Calculated properties

Within DFT-r2SCAN, trigonal AlCo2 (space group P-3m1, no. 164) is found to have a bulk modulus B of 176 GPa.